Simulation summary

Al1 N1, Ge–B complex (Ge(Al)–B(Al)), charge +1, atom: B with 4 N at 1.64 to 1.78 Å, part of the defect by r2SCAN => net Bader charge on B in the ground state 2.16 e
Ta2N (P-31m), B trapped at a vacancy of N, the lowest of the inequivalent N sites, B next to 6 Ta by r2SCAN => QTAIM atomic charge q(B) -1.75 e, boron atomic volume V from Bader partitioning 11.0 Å3
h-BN, O–Al complex (O(N)–Al(B)), +1 charge state, lattice parameters fixed at experimental values by r2SCAN => average partial charge from Bader analysis of 2 boron atoms 2.0 Å away from the defect center 2.25 e, average partial charge from Bader analysis of 2 nitrogen atoms 2.1 Å away from the defect center -2.25 e, Bader partial charge q on one nitrogen atom lying 2.5 Å from the defect center -2.30 e, average partial charge from Bader analysis of 2 nitrogen atoms 2.6 Å away from the defect center -2.22 e, average partial charge from Bader analysis of 2 boron atoms 2.7 Å away from the defect center 2.22 e, average partial charge from Bader analysis of 2 nitrogen atoms 3.2 Å away from the defect center -2.22 e
Al1 N2 Ti1 (I4_1/amd, no. 141), B bound to the N vacancy, B coordinated by 3 Ti and 3 Al by r2SCAN => QTAIM atomic charge q(B) -2.39 e, boron atomic volume V from Bader partitioning 14.1 Å3